Ca2In2Bi3 (C2/m), (001) surface, 10.5 Å film by r2SCAN -> mean nearest-neighbor separation 3.096 Å, slab thickness between the outermost nuclei 8.887 Å, shortest interatomic distance d$_{min}$ 3.025 Å
Ni3CuAl2 (Cmmm), (100) surface, 5.2 Å film by r2SCAN -> mean nearest-neighbor separation 2.439 Å, slab thickness between the outermost nuclei 3.443 Å, shortest interatomic distance d$_{min}$ 2.418 Å
BaPt$_4$Al$_4$ intermetallic (I4/m, tetragonal), (101) face, 8.2 Å film by r2SCAN -> mean nearest-neighbor separation 2.518 Å, slab thickness between the outermost nuclei 6.859 Å, shortest interatomic distance d$_{min}$ 2.405 Å
BaN$_6$ (barium azide) (P2$_1$/m, monoclinic), (010) face, 10.8 Å film by HSE06 -> mean nearest-neighbor separation 1.395 Å, slab thickness between the outermost nuclei 9.437 Å, shortest interatomic distance d$_{min}$ 1.150 Å
MnPdS2 (R-3m), (10-10) surface, 3.6 Å film by PBEsol -> mean nearest-neighbor separation 2.182 Å, slab thickness between the outermost nuclei 3.758 Å, shortest interatomic distance d$_{min}$ 2.093 Å
calcium aluminum germanide Ca$_3$Al$_2$Ge$_4$ (C2/m, monoclinic), (010) face, 8.2 Å film by r2SCAN -> mean nearest-neighbor separation 2.659 Å, slab thickness between the outermost nuclei 6.474 Å, shortest interatomic distance d$_{min}$ 2.468 Å
palladium telluride Pd$_3$Te$_2$ (Cmcm, orthorhombic), (100) face, 7.8 Å film by r2SCAN -> mean nearest-neighbor separation 2.643 Å, slab thickness between the outermost nuclei 6.422 Å, shortest interatomic distance d$_{min}$ 2.595 Å
TiW2AgAl5 (Fmm2), (010) surface, 6.7 Å film by PBEsol -> mean nearest-neighbor separation 2.644 Å, slab thickness between the outermost nuclei 4.806 Å, shortest interatomic distance d$_{min}$ 2.561 Å
alpha-Zr$_2$N$_2$S, (11$\bar{2}$0) face, 7.2 Å film by HSE06 -> mean nearest-neighbor separation 2.183 Å, slab thickness between the outermost nuclei 5.600 Å, shortest interatomic distance d$_{min}$ 2.021 Å
Mg$_3$S$_2$Se (Immm, orthorhombic), (100) face, 5.6 Å film by HSE06 -> mean nearest-neighbor separation 2.546 Å, slab thickness between the outermost nuclei 3.938 Å, shortest interatomic distance d$_{min}$ 2.482 Å
wurtzite boron phosphide, (10$\bar{1}$0) face, 13.8 Å film by r2SCAN -> mean nearest-neighbor separation 1.923 Å, slab thickness between the outermost nuclei 11.98 Å, shortest interatomic distance d$_{min}$ 1.823 Å
MgZr2N (R3m), (11-20) surface, 8.2 Å film by r2SCAN -> mean nearest-neighbor separation 2.390 Å, slab thickness between the outermost nuclei 6.558 Å, shortest interatomic distance d$_{min}$ 2.074 Å
hafnium nickel germanide Hf$_2$NiGe$_2$ (C2/m, monoclinic), (010) face, 5.9 Å film by r2SCAN -> mean nearest-neighbor separation 2.510 Å, slab thickness between the outermost nuclei 4.494 Å, shortest interatomic distance d$_{min}$ 2.229 Å
AgGa2Al3 (C2/m), (010) surface, 13.0 Å film by r2SCAN -> mean nearest-neighbor separation 2.778 Å, slab thickness between the outermost nuclei 11.38 Å, shortest interatomic distance d$_{min}$ 2.733 Å
potassium thallium chloride K$_2$TlCl$_3$ (Immm, orthorhombic), (001) face, 20.0 Å film by HSE06 -> mean nearest-neighbor separation 3.127 Å, slab thickness between the outermost nuclei 18.12 Å, shortest interatomic distance d$_{min}$ 3.047 Å
Mg$_5$PdCu$_4$ intermetallic (P4/mmm, tetragonal), (110) face, 4.4 Å film by r2SCAN -> mean nearest-neighbor separation 2.598 Å, slab thickness between the outermost nuclei 3.223 Å, shortest interatomic distance d$_{min}$ 2.566 Å